DFT results

Formula, Symmetry, System, Method, Cell volume per atom [Å3/atom]
barium calcium niobium oxide (BaCaNb₂O₆), P4/mmm, +1.5% uniaxial strain along [100], r2SCAN meta-GGA, 13.4
cesium manganese arsenide (CsMnAs), P4/nmm, -, PET-OMat-S (machine-learned potential), 35.5